DFT results

Task: estimate the r2SCAN+SOC result for a (100)-oriented surface of Ga2Co2Sr [I4/mmm] (4.1-Å-thick slab).
Answer: surface energy 1.02 J/m²

Q: What does PBEsol give for PbAu2PtLa4 [Cm]?
A: The density of states within about 0.4 eV of the Fermi level is 0.849 states/eV per atom and the energy of mixing from La4Au3Pb and La4Pt3Pb in the Pmm2 structure is 1.421 meV/atom.

Q: What does HSE06 give for the (110) surface of Ag2ClBr [Fmm2] (8.1 Å film)?
A: The surface energy is 0.09 J/m².

Q: What does HSE12s give for a Hf dopant on a Ta site in CuIr2Ta [P4/mmm] (on 1 of 8 sublattice sites)?
A: The density of states within about 0.4 eV of the Fermi level is 0.133 states/eV per atom.

Task: estimate the HSE06 result for Ga3Rh4Sc [R-3m].
Answer: density of states within about 0.4 eV of the Fermi level 0.219 states/eV per atom

Task: estimate the HSE06 result for a (010)-oriented surface of VRbCl6 [C2/m] (6.9-Å-thick slab) (remark: doubtful: it includes the strain energy of another functional's geometry).
Answer: surface energy 0.01 J/m²

Task: estimate the HISS result for CsKAgSb [Ama2].
Answer: calculated smallest direct gap 1.997 eV

Q: What does PBEsol give for a neutral Ru-on-Li antisite in LiRuO3 [C2/m] (30-atom cell)?
A: The density of states within about 0.4 eV of the Fermi level is 0.525 states/eV per atom.

Q: What does Stillinger-Weber (force field) give for Zn3Cd3S4Se2 [Cm]?
A: The volume is 23.2 Å³ per atom.

Task: estimate the mBEEF result for a sheet of rhombohedral CrCl3 [R-3] (1 layer).
Answer: net magnetic moment 0.75 μB per atom

Q: What does rVV10 give for a sheet of Hf2VSnSe8 [P2/m] (1 layer) (remark: not the ground state)?
A: The density of states within about 0.2 eV of the Fermi level is 0.376 states/eV per atom, the spin polarisation near the Fermi level is 49.22 % and the largest spin moment on one atom is 1.004 μB.

Task: estimate the SevenNet-0 (machine-learned potential) result for CdMg3Na2Cs2Sb4 [Cm].
Answer: shear modulus (Hill average) 8.89 GPa, Young's modulus (Hill average) 22.62 GPa, highest zone-centre vibration of the computed cell 239.9 cm⁻¹, energy of mixing from CsNaCd2Sb2 and CsNaMg2Sb2 in the P-3m1 structure 0.436 meV/atom, Poisson's ratio (Hill average) 0.273 and longitudinal speed of sound in a polycrystal 2.676 km/s

Q: What does r2SCAN+D4 give for In2SeS4 [C2/m] (remark: doubtful: it includes the strain energy of another functional's geometry)?
A: The energy of mixing from In2Se5 and In2S5 in the C2/m structure is -63.86 meV/atom.

Task: estimate the PBEsol result for a (001)-oriented surface of Al5Ru6Mo [Immm] (6.3-Å-thick slab).
Answer: work function 4.73 eV

Q: What does r2SCAN give for a (100)-oriented surface of rutile MgF2 [P42/mnm] (13.9-Å-thick slab)?
A: The electron affinity is 2.47 eV.

Task: estimate the HSE06 result for Nb substituting for Ta in TaAs [I41md] (1 in 18).
Answer: calculated gap between filled and empty levels 0.000 eV

Task: estimate the PBEsol result for BaMgS2O8 [R-3].
Answer: elastic constant C13 37.52 GPa, elastic constant C33 66.09 GPa, elastic constant C44 39.51 GPa and Poisson's ratio (Hill average) 0.239

Task: estimate the mTASK result for Y6AsSb5 [C2/m].
Answer: density of states within about 0.4 eV of the Fermi level 0.057 states/eV per atom

Task: estimate the r2SCAN result for a neutral Cs vacancy (next to 4 As and 8 Cs) in Cs3As [P63cm] (in the cesium-rich limit, using a cell of 24 atoms).
Answer: formation energy 0.80 eV

Q: What does PBEsol give for Sn substituting for Nb in Nb2C [P-3m1] (1 in 18)?
A: The density of states within about 0.4 eV of the Fermi level is 0.464 states/eV per atom.

Q: What does HSE06 give for Nb2TiGe6 [C222]?
A: The calculated band gap is 0.00 eV.

Q: What does optB88-vdW give for the (010) surface of Y7Pt2Se2 [Imm2] (7.5 Å film)?
A: The work function is 3.71 eV.

Task: estimate the r2SCAN result for a Cr dopant on a Sb site (site 3 of 3) in SbTe [P-3m1] (on 1 of 18 sublattice sites) (remark: doubtful: it includes the strain energy of another functional's geometry).
Answer: substitution energy 1.12 eV

Q: What does MACE-MPA-0 (machine-learned potential) give for Cu2Pd5NiMg8 [P2/m]?
A: The transverse speed of sound in a polycrystal is 2.284 km/s and the elastic Debye temperature is 303.8 K.